According to r2SCAN+rVV10, Re(0001) on Ta-ended TaN(10−11) (tungsten carbide type) has an interfacial work of separation of 4.60 J/m², an effective work of adhesion min(W_sep, 2γ_metal) of 4.60 J/m², a contact angle θ of 64.2 ° and an equilibrium interface separation d_eq of 2.35 Å.
At the r2SCAN+rVV10 level, Pt(001) on HfO2(210) (polar orthorhombic hafnia type) (remark: this method failed a lab check: a work of adhesion's change between two substrates) shows an interfacial work of separation of 1.60 J/m², an effective work of adhesion min(W_sep, 2γ_metal) of 1.60 J/m² and a contact angle θ of 111 °.
At the r2SCAN+rVV10 with HSE06 band edges level, BaTiSi3O9(11-20) deposited on SiS2(100) shows a VBO (BaTiSi3O9 − SiS2) of -2.49 eV and a CBO (BaTiSi3O9 − SiS2) of -1.30 eV.
At the r2SCAN+rVV10 with HSE06 band edges level, TaS2(0001)/Si(111) (remark: this method failed a lab check: a barrier's change between two metals on one substrate) shows an n-SBH of 0.177 eV and a p-SBH of 0.939 eV.
At the HSE06+SOC level, the InP0.5As0.5/AlSb0.625P0.375 heterojunction, (001) orientation, at the in-plane lattice constant of InP shows a CBO (AlSb0.625P0.375 − InP0.5As0.5) of 0.704 eV, a VBO (InP0.5As0.5 − AlSb0.625P0.375) of -0.155 eV, a computed E_g(InP0.5As0.5) of 0.834 eV and a computed E_g(AlSb0.625P0.375) of 1.38 eV.
At the r2SCAN+rVV10 with HSE06 band edges level, Pnma NdScO3(001) on Fd-3m Ge(110), fit 2 (remark: 4f levels left out) shows a VBO (NdScO3 − Ge) of -3.69 eV and a CBO (NdScO3 − Ge) of 1.76 eV.
According to r2SCAN+rVV10, the BiCuS2(001)/AgScSe2(10-12) interface has an interfacial work of separation of 0.500 J/m², a shortest interfacial contact distance of 2.47 Å and an interface dipole of -0.160 eV.
At the r2SCAN+rVV10 with HSE06 band edges level, MgAl2Se4(0001) deposited on NaErS2(10-11), lattice match 2 (remark: 4f levels left out) shows a VBO (MgAl2Se4 − NaErS2) of 0.344 eV and a CBO (MgAl2Se4 − NaErS2) of -0.836 eV.